Crystal; System; Theory; Remark; Shortest Zr–Cl bond length [Å]; Largest bond length d(Zr–Cl) [Å]; d_min(Zr_ads–N_surf) [Å]; Length of the longest bond from zirconium to surface nitrogen [Å]; Vertical position with respect to the top non-H surface atom prior to adsorption [Å]
amorphous Si2N2O with 1.7 NH2, 3.4 OH and 3.4 NH per nm²; Zr atom (bonded to 4 Cl, and to 2 N of the surface) of intact adsorbed ZrCl4, coverage 0.85 per nm²; r2SCAN+rVV10; "one small patch, and a learned potential made the glass; the surface is metastable, as it has a lower form"; 2.35; 2.45; 2.42; 2.50; 1.4